CF3/c-TaN(100), clean surface, distorted, undissociated, 0.65 molecules/nm² by r²SCAN+rVV10 (remark: the thin slab distorts; the surface is metastable, as it has a lower form; at best metastable, as a reacted form is lower in r2SCAN+rVV10; a bond of the surface opens) => shortest bond from adsorbate F to surface Ta 2.28 Å, shortest bond from adsorbate C to surface N 1.30 Å, largest change in C-F bond length on adsorption 0.188 Å